P4/nmm BiOF(001) on P-43m Cu3NbS4(100) | r²SCAN+rVV10 | shortest distance across: 2.07 Å
TiSi2(111) (Fddd) on top of trigonal BaMg2As2(0001) | r²SCAN+rVV10 | shortest distance across: 2.50 Å | interface dipole: 1.40 eV
L12 VRh3(110) on top of rhombohedral AgScO2(01-12) | r²SCAN+rVV10 | shortest distance across: 1.78 Å | interface dipole: 0.653 eV
fcc Pt(111) on top of scheelite CaWO4(101) | r²SCAN+rVV10 | shortest distance across: 2.15 Å | interface dipole: 1.72 eV
Pm-3m TiTc(110) on Pbca PdSe2(001) | r²SCAN+rVV10 | shortest distance across: 2.43 Å | interface dipole: -0.0110 eV
Chevrel-phase Mo3Te4(10-11) on top of monoclinic ScNbO4(010) | r²SCAN+rVV10 | shortest distance across: 2.36 Å | interface dipole: 0.292 eV
Im-3m Na(110) on F-43m ScPtSb(110) | r²SCAN+rVV10 | shortest distance across: 2.86 Å | interface dipole: -1.23 eV
Fm-3m Ni(100) on I-42d SiO2(001) | r²SCAN+rVV10 | shortest distance across: 1.94 Å | interface dipole: -1.81 eV
R-3m Bi(01-12) on Fm-3m K2SiF6(111) | r²SCAN+rVV10 | shortest distance across: 3.49 Å | interface dipole: 0.591 eV
cubic ZrRu(100) on top of zinc-blende ZnTe(110) | r²SCAN+rVV10 | shortest distance across: 2.56 Å | interface dipole: -0.830 eV
C15 NdPt2(100) on top of tetragonal WO3(001) | r²SCAN+rVV10 | shortest distance across: 2.33 Å | interface dipole: -3.25 eV
Fm-3m Pt(111) on I4/mmm RbAgO(110) | r²SCAN+rVV10 | shortest distance across: 2.28 Å | interface dipole: 3.51 eV
rock-salt HoAs(100) on top of tetragonal ZnGeAs2(100) | r²SCAN+rVV10 | shortest distance across: 2.70 Å | interface dipole: -0.581 eV
cubic ZrRh3(100) on top of monoclinic Al2O3(100) | r²SCAN+rVV10 | shortest distance across: 2.25 Å | interface dipole: 1.48 eV
fcc Au(111) on top of rhombohedral BiI3(0001) | r²SCAN+rVV10 | shortest distance across: 3.13 Å | interface dipole: 0.746 eV
fcc Al(100) on top of monoclinic Ga2O3(100) | r²SCAN+rVV10 | shortest distance across: 1.87 Å | interface dipole: 0.415 eV